Computed values

formula  system  theory  remark  initial-state Ga 1s core-level binding energy shift relative to the Ga average in the defect-free film [eV]  initial-state Ga 1s core-level binding energy shift relative to the same atom in the defect-free structure [eV]
reduced-density amorphous InGaZnO4 (ρ = 5.53 g cm⁻³)  Ga atom (bonded to 4 O; 3.76 Å from the defect) at interstitial H (charge +1; as a hydroxyl; nearest metals Zn at 2.3 Å, Zn at 2.4 Å, In at 2.5 Å, Ga at 2.7 Å and Ga at 3.4 Å)  r2SCAN  not checked against measurements; a learned potential made the glass; without the cell's charged background, about 0.2 eV higher per unit of positive charge; with the core hole its sign may differ  -0.04  0.09